{"formula": "wurtzite aluminum nitride", "sg": "P63mc", "case": "Ge_{Al}-Ca_{Al}, charge +1, spin 1/2, about C1 symmetry, nucleus: Al with 4 N at 1.86 to 1.94 Å, 1.94 Å from the atom with the most spin", "xc": "r²SCAN on HSE06 geometries", "quadrupole coupling constant C_Q(²⁷Al) [MHz]": 8.83, "N↑ − N↓ in the atom's Voronoi cell [electrons]": -0.003}
{"formula": "α-aluminum oxide", "sg": "R-3c", "case": "Y_{Al}-Cl_{O}, charge +2, spin 1/2, about C1 symmetry, nucleus: Al with 6 O at 1.84 to 1.98 Å, 1.87 Å from the atom with the most spin", "xc": "DD-PBE0 on HSE06 geometries", "quadrupole coupling constant C_Q(²⁷Al) [MHz]": -1.88, "N↑ − N↓ in the atom's Voronoi cell [electrons]": -0.007}